First-principles data

[r²SCAN+rVV10] PtPd2Al [I4/mcm], Ga substituting for Pt, 1 in 8: electronic DOS in a window of about ±0.4 eV centered on the Fermi energy = 0.438 states/eV per atom
[hybrid DFT (HSE06)] La8IrPt5 [I-4, #82], neutral vacant La site (Va_La) (next to 3 Pt), 28-atom supercell: electronic DOS in a window of about ±0.4 eV centered on the Fermi energy = 0.590 states/eV per atom
[HISS] Pd2AgTe4 [I41/amd, #141], Te-site Cl (Cl_Te), 1 in every 16 substituted: electronic DOS in a window of about ±0.4 eV centered on the Fermi energy = 0.367 states/eV per atom
[r²SCAN+SOC] Y2Pd4ZnSi3 [P-4m2, #115]: electronic DOS in a window of about ±0.4 eV centered on the Fermi energy = 0.510 states/eV per atom
[vdW-DF3-opt1] NbMo3Al2C2 [P3m1, #156], neutral vacant C site (Va_C) (next to 6 Mo), 32-atom supercell: electronic DOS in a window of about ±0.4 eV centered on the Fermi energy = 0.468 states/eV per atom
[HSE03] Ta2WSe2Te4 [P3m1, #156], neutral Ta-on-Te antisite defect (Ta_Te) (site 3 of 4), 36-atom supercell (remark: doubtful: the cells may differ in a second way, such as a distortion that only some of them made, so their differences needn't come from the stated change): electronic DOS in a window of about ±0.4 eV centered on the Fermi energy = 0.362 states/eV per atom
[N12] CaNi4Ga8 [C2/m, #12], Ga-site Ge (Ge_Ga) (site 3 of 4), 1 in every 16 substituted: electronic DOS in a window of about ±0.4 eV centered on the Fermi energy = 0.367 states/eV per atom
[r²SCAN+D3(BJ)] NbW2Mo5 [I4/mmm, #139]: electronic DOS in a window of about ±0.4 eV centered on the Fermi energy = 0.463 states/eV per atom
[DFT-PBEsol] MgZr9In2 [P4/mmm], neutral In vacancy, 24-atom cell: electronic DOS in a window of about ±0.4 eV centered on the Fermi energy = 1.082 states/eV per atom
[hybrid DFT (HSE06)] Ti2TaNbC4 [Pmm2, #25]: electronic DOS in a window of about ±0.4 eV centered on the Fermi energy = 0.240 states/eV per atom
[hybrid DFT (HSE06)] HfWCr4 [F-43m], Cu substituting for Cr, 1 in 16: electronic DOS in a window of about ±0.4 eV centered on the Fermi energy = 0.517 states/eV per atom
[DFT (LDA)] Mg4Zr4Pd3Pt5 [Cm, #8]: electronic DOS in a window of about ±0.4 eV centered on the Fermi energy = 0.569 states/eV per atom
[HSEsol] Ca6Mg2N [Fm-3m, #225], neutral vacant Ca site (Va_Ca), 36-atom supercell: electronic DOS in a window of about ±0.4 eV centered on the Fermi energy = 0.642 states/eV per atom
[DFT-PBEsol] Sr2ZrAlO6 [Fm-3m], Ti substituting for Zr, 1 in 4: electronic DOS in a window of about ±0.4 eV centered on the Fermi energy = 0.483 states/eV per atom, spin polarisation near the Fermi level = -4.79 %, largest single-site spin moment (m_max) = 0.039 μ_B
[DFT (r2SCAN)] VCr2Mn [I4/mmm, #139], Mn-site Cd (Cd_Mn), 1 in every 8 substituted: electronic DOS in a window of about ±0.4 eV centered on the Fermi energy = 0.704 states/eV per atom
[DFT-PBEsol] Ca2PdAl3 [R-3m], In substituting for Al, 1 in 12: electronic DOS in a window of about ±0.4 eV centered on the Fermi energy = 0.487 states/eV per atom
[SOGGA] Co3ZnGa2 [P4/mmm, #123]: electronic DOS in a window of about ±0.4 eV centered on the Fermi energy = 0.617 states/eV per atom
[hybrid DFT (HSE06)] iron(II,III) oxide [Amm2, #38], Fe-site B (B_Fe) (site 1 of 2), 1 in every 18 substituted (remark: doubtful: the cells may differ in a second way, such as a distortion that only some of them made, so their differences needn't come from the stated change): electronic DOS in a window of about ±0.4 eV centered on the Fermi energy = 0.016 states/eV per atom
[hybrid DFT (HSE06)] Zr3AlC [Cmcm, #63], neutral vacant C site (Va_C), 30-atom supercell: electronic DOS in a window of about ±0.4 eV centered on the Fermi energy = 0.531 states/eV per atom
[DFT-PBEsol] Sc6P3As2Sb [C2/m], neutral Sc vacancy (next to 2 As, 3 P and 1 Sb), 36-atom cell (remark: doubtful: it relaxed to a cell whose proportions differ from the given one's by over 8%): electronic DOS in a window of about ±0.4 eV centered on the Fermi energy = 0.289 states/eV per atom
[hybrid DFT (HSE06)] Cu3Zn [C2/m, #12], neutral vacant Zn site (Va_Zn), 32-atom supercell: electronic DOS in a window of about ±0.4 eV centered on the Fermi energy = 0.210 states/eV per atom
[DFT (r2SCAN)] La2Pd4ZnHg3 [C222, #21]: electronic DOS in a window of about ±0.4 eV centered on the Fermi energy = 0.499 states/eV per atom, formation energy referenced to the I4/mmm phases of LaPd2Zn2 and LaPd2Hg2 = 2.842 meV atom⁻¹
[DFT (r2SCAN)] Ta6NbN7 [Amm2, #38]: electronic DOS in a window of about ±0.4 eV centered on the Fermi energy = 0.045 states/eV per atom
[hybrid DFT (HSE06)] SrAl [Cmcm, #63], Al-site Cd (Cd_Al) (4-fold site), 1 in every 16 substituted: electronic DOS in a window of about ±0.4 eV centered on the Fermi energy = 0.580 states/eV per atom